First-principles data

Formula  Case  Method  Mean atomic charge of Ti from Bader analysis [e]  Mean atomic charge of Hf from Bader analysis [e]  Mean atomic charge of Zr from Bader analysis [e]  Mean atomic charge of O from Bader analysis [e]
Ti-doped polar orthorhombic Hf0.5Zr0.5O2 (Pca2₁) with Ti on 6.25% of cation sites  (111) film, +3% epitaxial strain, one Hf15Zr15Ti2O64 SQS supercell  r2SCAN+rVV10  2.36  2.73  2.69  -1.34